Simulation summary

[r2SCAN+rVV10] Se2TeZn3 (space group Imm2, orthorhombic), elements: metals: minimum anti-site pair energy = 5.28 eV
[r²SCAN] NaInTe2 (space group I4/mcm) (remark: no self-trapped carrier was found): hole self-trapping energy = 0.00 eV
[r²SCAN] Al6CoGa2(10-12) surface (space group P-62m, hexagonal), spin-restricted: γ_surf = 1.01 J m⁻²
[r²SCAN] Al12O24ReSe2Sr7 (space group R3m, rhombohedral) (remark: the magnetic order is undecided): net magnetization = 0.11 μB/atom
[r²SCAN] HeNi6Si2Ti4 (space group Cm, monoclinic), spin-restricted: D_calc = 6.49 g/cm^3, E_coh = 4.63 eV per atom, DOS at E_F = 0.865 per eV per atom
[r²SCAN] Ba12O28Ru3Ti (space group P1, triclinic): volume per atom = 15.9 Å³/atom
[r²SCAN] In9Mg2Sr3(010) surface (space group Immm, orthorhombic): γ_surf = 0.66 J m⁻²
[r2SCAN+rVV10] AgS2O6F2 (silver(II) fluorosulfate) (space group P21/c, monoclinic) (remark: the magnetic order is undecided): net magnetization = 0.09 μB/atom
[r²SCAN] LiSc2Te3 (space group Immm, orthorhombic): K_0 = 49 GPa
[r2SCAN+U] Fe2O5Sr3 (space group Immm, orthorhombic): volume per atom = 14.6 Å³/atom
[r2SCAN+rVV10] Ag2LaMg3 (space group P6/mmm, hexagonal): D_calc = 5.18 g/cm^3, energy relative to competing phases = 2 meV/atom, E_coh = 2.88 eV per atom, DOS at E_F = 0.67 per eV per atom
[r2SCAN+rVV10] AgGa3N20O56 (space group P1, triclinic) (remark: the magnetic order is undecided): site magnetic moment (max.) = 0.61 μ_B, magnetization = 0.02 T, energy by which FM order is favored over the best competing order = 0.0 meV per magnetic atom
[HSE] GeO8Ti3 (space group P2/m, monoclinic): theoretical minimum direct energy gap = 3.19 eV, theoretical band gap with SOC = 3.19 eV
[r²SCAN] ErGe4Ni6 (space group P-6m2, hexagonal) (remark: 4f moments left out): net magnetization = 0.00 μB/atom
[r²SCAN] AlGa7Sb8 (space group F-43m, cubic): D_calc = 5.34 g/cm^3, energy relative to competing phases = 1 meV/atom, E_coh = 2.98 eV per atom
[r²SCAN] L12 AuCu3: Wulff shape elongation = 1, ECS flatness = 1, proportion of the equilibrium particle surface occupied by the dominant facet type = 58 %, surface energy weighted by Wulff facet area fractions = 1.415 J m⁻², formation energy of a 5-nanometer particle = 0.105 eV per atom, sphericity of the Wulff shape = 0.94
[r²SCAN] NbSn2 (space group Fddd), (011) surface: γ_surf = 1.07 J m⁻²
[r2SCAN+U] Al2WO6 (space group P-31m): K_0 = 271 GPa
[r²SCAN] Si2Ta3Ti (space group Fmm2, orthorhombic): net magnetization = 0.00 μB/atom
[r²SCAN] SrCdGa3 (space group I-4m2), (110) surface: γ_surf = 0.86 J m⁻²
[r2SCAN+rVV10] Ni2Se3Sn(0001) surface (space group P-3m1, trigonal): γ_surf = 0.47 J m⁻²
[r2SCAN+U+rVV10] 4H-strontium manganese trioxide: Wulff shape elongation = 1.24, ECS flatness = 1, proportion of the equilibrium particle surface occupied by the dominant facet type = 38 %, surface energy weighted by Wulff facet area fractions = 1.42 J m⁻², formation energy of a 5-nanometer particle = -2.439 eV per atom, sphericity of the Wulff shape = 0.94
[r²SCAN] AlCo3(111) surface (space group Fm-3m, cubic): γ_surf = 2.46 J m⁻²
[r²SCAN] Zr7Co3 (space group P63mc): K_0 = 117 GPa